DFT results

Calculations on Rh3PdSi4 [R3] (non-spin-polarized) with DFT-r2SCAN yield a shear modulus of 81 GPa and a Young's modulus of 217 GPa.
With DFT-r2SCAN, we obtain for NaIrAl2 [Fm-3m] a shear modulus of 53 GPa and a Young's modulus of 140 GPa.